DFT results

- self-trapped holes (peroxide, charge state +2) in amorphous In-Zn-O (In:Zn = 1:1), charge +2, as a peroxide ion, with O bonded to Zn at 1.99 Å, In at 2.46 Å, and O bonded to In at 2.16 Å, In at 2.22 Å: r²SCAN (remark: a learned potential made the glass; the holes would rather be in the valence band) bond length d(O-O) 1.497 Å, harmonic wavenumber of the highest localised defect vibration (host immobilised) 855 cm⁻¹, Bader charge averaged over those O atoms -0.72 e
- wurtzite AlN with Zn on 8.33% of the cation sites and Si on 8.33% of the cation sites, (0001) film at 0% biaxial strain, one quasi-random Al40Zn4Si4N48 cell, single domain: r2SCAN+rVV10 clamped-ion e33 -0.48 C m⁻², internal-strain part of the piezoelectric stress constant e33 1.88 C m⁻², clamped-ion elastic modulus C33 483 GPa
- first intermediate in the aqueous cleavage of the Si-Si bond of SiH(GeH3)2-SiH3 (a cluster model of SiGe) by HF2⁻, 3 further explicit waters, etchant at 1 mol/L, associative path; at this point: adduct: ωB97M-V/SMD//B3LYP-D4 Wiberg bond index of the Si–Si bond to the leaving group 0.98, charge of the central Si in Knizia's intrinsic atomic orbital scheme 0.38 e, net atomic charge of the leaving Si from IAO population analysis 0.35 e, Wiberg bond order of the new Si–F bond 0.24
- gaseous RhOBr2, name: dibromooxorhodium: binary-encounter-Bethe (BEB) theory on Hartree-Fock orbitals with an ωB97M-V threshold (remark: not checked against measurements; Hartree-Fock's electronic state may differ from DFT's) k$_{ion}$ (Maxwellian electrons, k$_{BT}$ = 2 eV) 2.6e-16 m³/s, k$_{ion}$ (Maxwellian electrons, k$_{BT}$ = 3 eV) 2.4e-15 m³/s, k$_{ion}$ (Maxwellian electrons, k$_{BT}$ = 5 eV) 1.7e-14 m³/s, k$_{ion}$ (Maxwellian electrons, k$_{BT}$ = 10 eV) 8.8e-14 m³/s
- RP-structured Sr$_3$Ti$_2$O$_7$, (001)-oriented film under -1% biaxial strain, space group I4/mmm: r2SCAN+rVV10 (remark: not checked against measurements) deformation energy vs. the unstressed lattice 31.5 meV per formula unit, mean in-plane stress (positive for tension) -3.4 GPa
- V_Ga in free-standing monolayer GaS: r2SCAN+rVV10 stable charge state at midgap Fermi level -1 e
- breakup of surface-bound Al(CH$_3$CH(CH$_3$)O)Cl$_2$ into surface-bound Al(CH$_3$CH(CH$_3$)O)Cl and one Cl adatom on aluminum-terminated gamma-TiAl(110): RPBE//rev-vdW-DF2 (remark: this method puts whole depositions too far uphill) ΔE$_{rxn}$ (species adsorbed separately) 0.22 eV
- B substituting for Ta in amorphous TaN, avg. over sites: RPBE on r2SCAN geometries (remark: not checked against measurements; a learned potential made the glass; some hops don't start from their lowest state; sites were chosen for an easy hop of the host's atom) vacancy exchange barrier with a neighboring Ta vacancy 1.74 eV
- post-reaction complex of the ligand exchange GaF$_3$ + SiH$_2$Cl$_2$ → GaHF$_2$ + SiHCl$_2$F in the gas phase, singlet state: r2SCAN-D4//ωB97X-D3(BJ) (remark: not checked against measurements) enthalpy relative to the separated reactants at 298 K -132.5 kJ/mol
- a-InGaZnO$_4$ (cooling rate 270 K/ps), O atom (bonded to 1 In and 2 Ga at 1.83 to 2.25 Å), melt-quench model no. 8, without defects: r²SCAN (remark: such values missed their lab check; a learned potential made the glass; the sign means little, as η is near 1) C_Q(¹⁷O) -3.80 MHz, η (EFG) 0.94
- the reaction SiH3SiHSiH3* → SiH3SiH* + SiH3* on Si-terminated PtSi(011) (axes b < a < c): RPBE//rev-vdW-DF2 (remark: not checked against measurements) ΔE$_{rxn}$ (species adsorbed separately) -0.23 eV
- amorphous Si$_2$N$_2$O slab bearing NH$_2$ (1.7 nm⁻²), OH (3.4 nm⁻²) and NH (3.4 nm⁻²), reaction O-H* + SiH3Cl → O-SiH3* + HCl, simulation cell cross-section 1.18 nm²: ωB97M-V//r2SCAN+rVV10 with a CCSD(T) cluster correction (remark: not checked against measurements; its edge-sharing tetrahedra may be unusually reactive; one patch of a glass that a learned potential made; the slab has a lower form) energy of the adsorbed products relative to the separated reactants -0.39 eV, overall energy change of reaction from isolated reactants to isolated products -0.32 eV, E$_{des}$ of the gaseous product 0.07 eV
- aqueous-phase reaction between H$_2$O and GeHF(SiH$_3$)$_2$ forming H$_2$ and GeF(OH)(SiH$_3$)$_2$, solutes in molecular (undissociated) form, 1 M in pure water, implicit solvation only: PBE0-D3(BJ)/SMD//B3LYP-D4 (remark: checked against only a few measurements) Gibbs free energy of reaction at 25 °C -8.6 kJ/mol
- the gas-phase reaction RuCpEt(CO)2 + NH3 → RuCp(NH2)(CO)2 + C2H6: transition-state theory on ωB97M-V//PBE0-D3(BJ) (remark: not checked against measurements; the barrier from the reactants' complex may be much higher) base-10 logarithm of the per-molecule reaction rate in s⁻¹ at 200 °C and p(co-reactant) = 100 Pa -25.6, base-10 logarithm of the per-molecule reaction rate in s⁻¹ at 300 °C and p(co-reactant) = 100 Pa -20.6, base-10 logarithm of the per-molecule reaction rate in s⁻¹ at 400 °C and p(co-reactant) = 100 Pa -17.1
- Mo(110) (clean surface), C atom (bonded to 2 H, O and C) of intact adsorbed SiMe3(OEt), surface coverage 0.89 nm⁻²: r2SCAN ΔSCF on r2SCAN+rVV10 geometries (remark: its lab check passed, but had no case like this) C 1s core-level binding energy (CLBE, Fermi-level reference, aligned to one measured peak) 286.63 eV
- amorphous In-Ga-Zn oxide (In:Ga:Zn = 1:1:4), metal atom (of those within 4 Å) whose 1s level changes most at an O vacancy (charge +2): LAK on r2SCAN geometries (remark: such values missed their lab check; a learned potential made the glass; some sites include a lasting rearrangement of the glass) average magnitude of C_Q(⁶⁷Zn) over 11 such Zn sites 44.6 MHz, min abs(C_Q) of ⁶⁷Zn over 11 sites where the atom is Zn 19.5 MHz, largest absolute ⁶⁷Zn quadrupole coupling constant C_Q among 11 sites occupied by Zn 55.7 MHz, standard deviation (1σ) of the magnitude of the ⁶⁷Zn quadrupolar coupling constant C_Q over 11 Zn sites 12.3 MHz, size of the quadrupole coupling C_Q of ⁶⁷Zn (mean over the 7 sites where it's bonded to 3 O) 51.4 MHz, size of the quadrupole coupling C_Q of ⁶⁷Zn (mean over the 4 sites where it's bonded to 4 O) 32.7 MHz
- initially bare Pd(111), after adsorbing 11.4 H per nm², 0.79 nm² cell: RPBE//r2SCAN+rVV10 (remark: r2SCAN+rVV10 missed its lab check on level shifts; r2SCAN+rVV10's magnetism here may be an artefact) electronic work function 5.19 eV, change in work function from the unmodified surface 0.16 eV
- bare TiN(100) surface, reaction Ru(dmbd)(CO)3 → Ru(CO)3* + dmbd* (Ru(dmbd)(CO)3 = tricarbonyl(2,3-dimethylbutadiene)ruthenium) at a full inhibitor layer of trimethoxy(propyl)silane (bound by Si(nPr)(OMe)3 → SiC5H13O2* + CH3O*; 1.7 per nm²), less one molecule per cell,, A = 1.78 nm², P = 10 Pa: transition-state theory on optB88-vdW//r2SCAN+rVV10 (remark: not checked against measurements; an unconfirmed saddle; with estimated vibrations) Arrhenius activation energy referenced to the adsorbed state at 250 °C 1.11 eV, log10 of the surface reaction rate constant relative to the adsorbed state, k in s⁻¹, T = 250 °C 2.4, log10 of the fraction of impinging molecules that react at 250 °C -2.7
- Zr(NEtMe)4 adsorbed on fluorinated α-Al2O3(0001), with 15.3 bridging F per nm², non-dissociative adsorption, θ = 0.73 nm⁻²: r2SCAN+rVV10 E$_{def}$(surface) 0.00 eV, deformation energy of the adsorbate 0.08 eV, interaction energy of the strained adsorbate and surface in the distortion/interaction analysis -0.76 eV, change in nonlocal dispersion energy on adsorption -0.64 eV
- the aqueous cleavage of the Si-O bond of SiF3-OSiH3 (a cluster model of SiO2) by HF with H3PO4, 3 further explicit waters, etchant at 1 mol/L, its parts already together, associative path: ωB97M-V/SMD//B3LYP-D4 (remark: this method missed its lab check) electronic part (gas phase) of the Gibbs activation barrier at 25 °C -33.5 kJ/mol, continuum solvation contribution to the Gibbs energy of activation at 25 °C 22.3 kJ/mol, contribution of the zero-point energy change to the free energy of activation at 25 °C -4.2 kJ/mol, thermal enthalpy contribution to ΔG‡ at 25 °C 1.4 kJ/mol, entropy correction (-TΔS) to the Gibbs activation energy at 25 °C 51.3 kJ/mol
- transition state in the aqueous cleavage of the Hf-N bond of Hf(NH2)3-NHHf(NH2)3 (a cluster model of a nitrogen-rich nitride of Hf) by OH⁻, 3 further explicit waters, etchant at 1 mol/L, hydrolysis; at this point: Hf-N breaks: B3LYP-D4/C-PCM internuclear distance of the scissile Hf–N bond to the leaving group 3.593 Å, magnitude of the unstable-mode frequency 64 cm⁻¹
- the gas-phase reaction Al(Me-amd)I2 → Al(Me-amd)I + I, Me-amd: N,N'-dimethylacetamidinate: optB88-vdW//PBE0-D3(BJ) (remark: not checked against measurements) molar reaction enthalpy at 298 K 338.4 kJ/mol
- half-Heusler MgPtSb: TASK (remark: not checked against measurements) ρ₀λ product (constant mean free path approximation) 11.6 ×10⁻¹⁶ Ω m²
- gas-phase oxidative addition of NH₃ to RuCl₄ to form RuH(NH₂)Cl₄: r2SCAN-D4//ωB97X-D3(BJ) (remark: the same calculation in ωB97M-V missed its lab check on transition metals' reaction enthalpies; a ground state's spin is unsure; spin-contaminated; a species has a lower, rearranged form; a species is a high-lying triplet, not what would really form) ΔH of reaction at 298 K 93.8 kJ/mol
- a-Ga-Zn-O (cation ratio Ga:Zn = 2:1), O atom (neighbours Ga at 1.86 Å (which has 3 O), Ga at 1.87 Å (4 O), Ga at 2.06 Å (5 O); 2.69 Å from the defect) at an O vacancy holding one H (charge 0; as H on metal; the missing O was bonded to 2 Ga and 1 Zn; nearest metals Ga at 1.6 Å, Ga at 1.8 Å, Zn at 2.1 Å, Ga at 3.2 Å and Ga at 3.3 Å): r²SCAN (remark: not checked against measurements; a learned potential made the glass; this form is never the stable one in HSE06) isotropic ¹⁷O hyperfine constant a$_{iso}$ -50.3 MHz, smallest-magnitude principal value of the ¹⁷O hyperfine tensor -36.1 MHz, intermediate-magnitude ¹⁷O A-tensor principal component -36.7 MHz, principal ¹⁷O hyperfine coupling constant of largest magnitude -78.0 MHz
- wurtzite ZnO [P63mc], vanadium (V, which isn't a vacancy) on Zn's site, charge +2, spin 1/2, about Cs symmetry, nucleus: O with 1 V at 1.82 Å and 3 Zn at 2.10 Å, 1.82 Å from the atom with the most spin: r2SCAN on HSE06 geometries (remark: in a test radical the isotropic part was over 25% off the all-electron value) a$_{iso}$(¹⁷O) -0.16 MHz, anisotropic part b of the ¹⁷O hyperfine interaction (A∥ = a$_{iso}$ + 2b) -6.52 MHz
- the gas-phase dissociative electron attachment e⁻ + PHMe2 → PHMe + CH3⁻: PBE0-D3(BJ)//ωB97X-D3(BJ) (remark: not checked against measurements) reaction threshold energy from thermochemistry at 0 K 3.07 eV
- amorphous Si$_3$N$_4$ (NH$_2$: 4.3 nm⁻², NH: 4.3 nm⁻²), C atom (in C9H10O2Ru; bonded to H, 2 C and Ru; one of 5 alike) of reacted RuCpEt(CO)2 (inserted into a surface Si-N bond), surface coverage 0.86 nm⁻²: r2SCAN ΔSCF on r2SCAN+rVV10 geometries (remark: not checked against measurements; one small patch, and a learned potential made the glass; the surface is metastable, as it has a lower form; other products may be lower) core-level C 1s binding-energy shift (relative to C bonded to H, 2 C and Ru in gaseous RuCpEt(CO)2) -2.26 eV, initial-state part of the C 1s shift (relative to C bonded to H, 2 C and Ru in gaseous RuCpEt(CO)2) -1.35 eV, final-state (screening) part of the C 1s shift (relative to C bonded to H, 2 C and Ru in gaseous RuCpEt(CO)2) -0.91 eV
- gas-phase dissociative ionization e⁻ + InCl2(dmp) → InCl(dmp)⁺ + Cl + 2 e⁻, dmp: 3-dimethylaminopropyl: PBE0-D3(BJ)//ωB97X-D3(BJ) (remark: not checked against measurements) reaction threshold energy from thermochemistry at 0 K 9.99 eV
- hydroxylated (0001) surface of α-quartz SiO$_2$ with 9.7 geminal Si-OH groups per nm², etch step (*O)SiF3 + COF2(g) → *OCOF + SiF4(g) (COF2 breaking the last Si-O back bond; once the site has reacted with 1 HF), supercell cross-section 1.44 nm²: HSE06-D3(BJ)//r2SCAN+rVV10 (remark: r2SCAN+rVV10 missed its lab check on barriers) activation barrier relative to the adsorbed reactants 3.04 eV, E(TS) − E(separated reactants) 2.83 eV, backward barrier from the surface-bound products 2.84 eV
- Cu [Fm$\bar{3}$m], Ag_Cu–F_Cu defect pair, 108-atom host supercell: r²SCAN (remark: not checked against measurements; only an order of magnitude, with no vibrational entropy) log10 of the equilibrium association constant K = [XY]/([X][Y]) in dilute solution at 100 °C (pair and free-solute concentrations per host atom) 2.8, log10 of the equilibrium association constant K = [XY]/([X][Y]) in dilute solution at 400 °C (pair and free-solute concentrations per host atom) 1.6
- gas-phase reaction Cu(dmap) → Cu + dmap, dmap: 1-dimethylamino-2-propoxo: ωB97M-V//PBE0-D3(BJ) in PySCF (remark: not checked against measurements) reaction enthalpy for bond cleavage at 298 K 303.2 kJ/mol